Calculated properties

| compound | theory | remark | result |
|---|---|---|---|
| one N atom on free-standing monolayer h-BN with a four-atom hole (one B and its three neighbours) | RPBE-D3(0) on r2SCAN+rVV10 geometries | r2SCAN+rVV10 missed the one such barrier measured; bonds of the sheet break open; changing places with one of the sheet's atoms may be far easier; partly strain, at r2SCAN+rVV10's lattice constant | transition-state energy for permeation relative to the free atom -5.97 eV; energy relative to ½ N2 at the transition state for passing through -0.94 eV; energy relative to an adatom on the pristine sheet, at the transition state for passing through -5.55 eV |
| one O atom on free-standing graphene with a Stone-Wales defect | rev-vdW-DF2 on r2SCAN+rVV10 geometries | r2SCAN+rVV10 missed the one such barrier measured; bonds of the sheet break open; partly strain, at r2SCAN+rVV10's lattice constant | transition-state energy for permeation relative to the free atom -1.47 eV; energy relative to ½ O2 at the transition state for passing through 1.60 eV; energy relative to an adatom on the pristine sheet, at the transition state for passing through 0.71 eV |
| one H atom on free-standing monolayer h-BN with a four-atom hole (one N and its three neighbours) whose 6 rim atoms each carry one H | r2SCAN+rVV10 | not checked against measurements; roughly relaxed, and needn't be a minimum or a saddle | energy relative to the free atom held at the neck of the widest channel 0.01 eV |
| one F atom on free-standing graphene with a divacancy whose 4 rim atoms are replaced by O | rev-vdW-DF2 on r2SCAN+rVV10 geometries | r2SCAN+rVV10 missed the one such barrier measured; partly strain, at r2SCAN+rVV10's lattice constant | transition-state energy for permeation relative to the free atom 0.94 eV; energy relative to ½ F2 at the transition state for passing through 2.12 eV; energy relative to an adatom on the pristine sheet, at the transition state for passing through 2.83 eV |